Computed values

crystal & space group & method & result \\
\hline
V$_4$Mo$_3$Al & P4/mmm & DFT (r2SCAN) & 3d orbital population per V atom (occupied states) 3.9; centre of gravity of the occupied V 3d states with respect to the Fermi energy -1.71 eV; 4d orbital population per Mo atom (occupied states) 5.4; centre of gravity of the occupied Mo 4d states with respect to the Fermi energy -2.26 eV; 3p orbital population per Al atom (occupied states) 2.5; centre of gravity of the occupied Al 3p states with respect to the Fermi energy -2.90 eV \\
InSnBr$_2$Cl & Imm2 & r2SCAN+rVV10 & E$_{form}$ -0.9 eV per atom \\
Ca$_3$Cr$_3$(PO$_4$)$_4$ & P-1 & r2SCAN+U & Curie–Weiss temperature -55 K \\
HgGa$_4$P$_4$Se & R3m & r2SCAN + SOC & E$_g$ (r2SCAN+SOC) 1.10 eV \\
Y$_6$ZnGe$_2$S$_{14}$ & P3 & hybrid DFT (HSE06) & computed minimum direct energy gap 3.04 eV; computed band gap with SOC 3.02 eV \\
TaNb2Au2 & I4/mmm & DFT (r2SCAN) & computed band gap 0.0 eV \\
Hf$_3$Rh$_2$Au$_3$ & P-62m & DFT (r2SCAN) & E$_{form}$ -0.7 eV per atom \\
Sr$_3$IrIn & Pmmn & DFT (r2SCAN) & shear elastic modulus 9.8 GPa; Young modulus 25.6 GPa; lateral contraction ratio ν 0.31; density ρ 5.30 g cm⁻³; bulk modulus of elasticity 20.8 GPa; universal anisotropy index A^U 3.0 \\
Fr$_3$BAs$_2$ & C2/c & r2SCAN+rVV10 & V$_{zz}$(B) -2.59 ×10²¹ V/m²; η of the EFG at B 0.01; abs(C$_Q$) for B 2.55 MHz; highest nuclear quadrupole resonance frequency of boron 1.27 MHz; V$_{zz}$(As) -3.05 ×10²¹ V/m²; η of the EFG at As 0.53 \\
Pr6N3S4Br & Pnma & DFT (r2SCAN) & bulk modulus B$_0$ 76 GPa \\
BaZr$_4$N$_6$ & Cmcm & DFT (r2SCAN) & electron band mass 0.88 mₑ \\
AgCuCdSiTe4 & I-4 & r2SCAN+rVV10 & average Bader volume per Ag atom 24.6 Å^3; average Bader volume per Cu atom 16.9 Å^3; average Bader volume per Cd atom 24.4 Å^3; average Bader volume per Si atom 17.1 Å^3; average Bader volume per Te atom 37.6 Å^3 \\